Q: What does optB88-vdW give for La2Ni4ZnGe3 in #115?
A: The computed energy gap is 0.00 eV.

Task: estimate the PET-MAD-S 1.6 (machine-learned potential) result for CaScTaAu2 in #119.
Answer: lowest zone-center optical phonon frequency (negative if imaginary) 78.48 cm-1